DFT results

a-HfO2 slab with 6.7 surface OH per nm², reaction O-H* + ZrCl4 → O-ZrCl3* + HCl at a full inhibitor layer of (dimethylamino)trimethylsilane (bound by SiMe3(NMe2) + H* → SiC3H9* + C2H7N; 2.5 per nm²), less one molecule per cell,, 1.19 nm² supercell | HSE06-D3(BJ)//r2SCAN+rVV10 (remark: not checked against measurements; one patch of a glass that a learned potential made) | ΔE_TS (vs. separated reactants) -1.65 eV | ΔE‡ (from the adsorbed state) 0.82 eV | ΔE‡ shift of the TS level by the inhibitor (inhibited − uninhibited, best site on each) 0.22 eV | energy of the adsorbed products relative to the separated reactants -1.96 eV | reaction energy including product desorption, relative to the separated reactants -1.64 eV